a mean-field microkinetic model on rev-vdW-DF2 (worse than guessing on published processes) gives thermal atomic layer deposition of ruthenium on Ru(0001) from ruthenium acetylacetonate (Ru(acac)3) and HCOOH (doses: 10 Pa for 2 s then 100 Pa for 10 s, with 5 s purges, acac: acetylacetonate) (remark: this model missed its lab check; the model has no sink for the precursor's carbon, so any that stays limits growth; no sign that the precursor is stable; rests on which adsorbates are assumed to crowd each other; the precursor may go on decomposing, so the real window may end far lower; the film may be impure) a maximum ALD window temperature in a 50–400 °C scan of 400 °C.